| formula | space group | functional | lowest optical phonon at the zone centre (negative if imaginary) [cm⁻¹] |
|---|---|---|---|
| ThS₂ (thorium(IV) sulfide) | P4/nmm | DFT (r2SCAN) | 45.80 |